First-principles data

[r2SCAN+rVV10] C₁₀H₈B₂N₄F₄ (C2/m): EFG Vzz (B) = -0.50 ×10²¹ V/m², EFG asymmetry (B) = 0.86, absolute value of the nuclear quadrupole coupling constant of boron = 0.495 MHz, highest-frequency B NQR line = 0.276 MHz, EFG Vzz (F) = 14.8 ×10²¹ V/m², EFG asymmetry (F) = 0.04
[DFT (r2SCAN)] Bi₂GeO₅ (Cmc2₁): EFG Vzz (Bi) = -45.5 ×10²¹ V/m², EFG asymmetry (Bi) = 0.47, absolute value of the nuclear quadrupole coupling constant of bismuth = 464 MHz, highest-frequency Bi NQR line = 75.9 MHz, EFG Vzz (Ge) = -10.5 ×10²¹ V/m², EFG asymmetry (Ge) = 0.56
[DFT (r2SCAN)] RaSrAl₄O₈ (Imm2): EFG Vzz (Ra) = -24.4 ×10²¹ V/m², EFG asymmetry (Ra) = 0.50, EFG Vzz (Sr) = -5.02 ×10²¹ V/m², EFG asymmetry (Sr) = 0.76, absolute value of the nuclear quadrupole coupling constant of strontium = 37.0 MHz, highest-frequency Sr NQR line = 5.87 MHz
[r2SCAN+rVV10] Ba3Te2S (P-3m1): EFG Vzz (Te) = 2.68 ×10²¹ V/m², EFG asymmetry (Te) = 0.00, EFG Vzz (S) = -1.10 ×10²¹ V/m², EFG asymmetry (S) = 0.00, absolute value of the nuclear quadrupole coupling constant of sulfur = 1.84 MHz, highest-frequency S NQR line = 0.920 MHz